Simulation summary

According to phonons alone in r²SCAN, at 300 K, PrNd6Se8 [Fm-3m, cubic] has an electron MFP at 300 K from r²SCAN of 5.1 nm.